Computed values

KLa(CO3)2 (C2/c) was studied in HSE06 hybrid DFT, where its calculated band gap equals 6.21 eV.